Computed values

tetragonal In₃PAs₂ [I4̄m2] was studied in HSE06 (remark: doubtful: it includes the strain energy of another functional's geometry), where its ΔE relative to the C2221 configuration equals 1.662 meV/atom.